[r2SCAN+rVV10] trigonal ZrTa2C3 (space group P-3m1): density of states within about 0.4 eV of the Fermi level = 0.283 states/eV per atom
[PBE] Ge2Si5C (space group I-4), (100) surface, 10.5 Å film: surface energy = 1.33 J/m²
[LDA] Y2ScAlO6 (space group P-6m2), (11-20) surface, 7.0 Å film (remark: doubtful: it includes the strain energy of another functional's geometry): surface energy = 1.35 J/m²
[PBEsol] rhombohedral GeSi7 (space group R3m), neutral copper interstitial, 32-atom cell: largest shift of a host atom = 0.086 Å